DFT results

According to BEEF-vdW, a neutral Ni monovacancy (VNi) (3-fold site) in monoclinic HfTi2Ni2Si3 in Pm (32-atom supercell, referenced to the pure elements) (remark: doubtful: it includes the strain energy of another functional's geometry) has an energy of formation of 0.9 eV.